Simulation summary

amorphous indium gallium zinc oxide with an atomic ratio of In:Ga:Zn = 2:1:1, O atom (neighbours In at 2.04 Å (which has 6 O), Zn at 2.09 Å (5 O), In at 2.23 Å (6 O), In at 2.26 Å (7 O)), no defects, quench #8, broadening = 1 eV, energy calibrated to expt. ZnO peak
functional: r2SCAN with a full core hole
remark: such values missed their lab check; a learned potential made the glass
energy of the 5th of 5 peaks in the oxygen K-edge X-ray absorption spectrum: 546.5 eV

amorphous InGaZnO4 of low density (4.75 g/cm³), O atom (neighbours Ga at 1.82 Å (which has 4 O), Zn at 1.95 Å (4 O), In at 2.02 Å (6 O), In at 2.61 Å (6 O); 3.82 Å from the defect) at an O vacancy (charge +2; the missing O was bonded to 1 In, 1 Ga and 1 Zn; nearest metals Zn at 2.3 Å, In at 3.3 Å, Ga at 3.3 Å and In at 3.6 Å), 1 eV broadening, energy scale calibrated to ZnO's measured peak
functional: LAK with a full core hole on r2SCAN geometries
remark: such values missed their lab check; a learned potential made the glass
energy of the 5th of 5 peaks in the oxygen K-edge X-ray absorption spectrum: 547.5 eV